Computed values

PdSnSe<sub>2</sub>, thin film exposing the (11-20) face, thickness t ≈ 8 Å (ordered-cell indices), Ge substitution at the outermost Sn sites; HSE; computed energy band gap 0.00 eV
kotulskite (palladium monotelluride) (P6<sub>3</sub>/mmc), (10-10) surface, 7.2 Å slab; r²SCAN; surface energy σ 0.41 J m-2
rhombohedral ordered MoSe<sub>1.75</sub>S<sub>0.25</sub> (R3m), atomically thin sheet, 1L; HSE06+D3; computed E<sub>g</sub>^dir 2.066 eV
double perovskite Ba<sub>2</sub>CaReO<sub>6</sub> (100) (I4/m), 5.9 Å slab; GGA-PBEsol; surface energy σ 0.95 J m-2
tetragonal Zr<sub>2</sub>Zn<sub>3</sub> (100) (P4/mbm), 9.7 Å slab; GGA-PBEsol; E<sub>vac</sub> − E<sub>F</sub> 3.51 eV
monoclinic Ge<sub>5</sub>Si<sub>7</sub> (P2); HSE; computed widest DOS gap near the Fermi level E<sub>F</sub> 1.043 eV; computed E<sub>gap</sub> (HOMO-LUMO) 1.043 eV
tetragonal KHg<sub>4</sub>As<sub>3</sub> (P4/mmm); GGA-PBEsol; near-Fermi-level density of states (DOS, window half-width ≈ 0.4 eV) 0.340 states/eV per atom
tetragonal Zr<sub>4</sub>MoIn<sub>3</sub> (P4/mmm), neutral antisite Mo on the Zr sublattice (Mo<sub>Zr</sub>) (12-fold site), 32 atoms per supercell, pure elements as reference; PET-MAD-S 1.6 (machine-learned potential); defect formation enthalpy ΔH<sub>f</sub> 2.09 eV